First-principles data

intermetallic Mo4IrRhCo2 (P4/mmm, #123), (1,1) superlattice | N12 | density of states within about 0.4 eV of the Fermi energy: 0.728 states/eV per atom
MoAs2 (molybdenum arsenide) (Cmc2_1, #36) | OFR2 (remark: doubtful: it includes the strain energy of another functional's geometry) | formation enthalpy: -0.25 eV/atom
ordered AgBr0.5I0.5, 2D slab | HSE06@PBE | calculated electronic band gap: 2.70 eV
Ni2N (nickel nitride) (Pnnm, #58) | SevenNet-0 (machine-learned potential) (remark: doubtful: it relaxed to a cell whose proportions differ from the given one's by over 8%) | Debye temperature derived from elastic moduli: 288.0 K